Computed values

Q: What does HSE06 give for SrSc(PO4)2 [C2/m]?
A: The sizes of the largest moments within atomic spheres (O) is 0.36 μB.

Q: What does r²SCAN+rVV10 give for C9H8ClN9O6 [P-1]?
A: The volume is 10 Å³ per atom.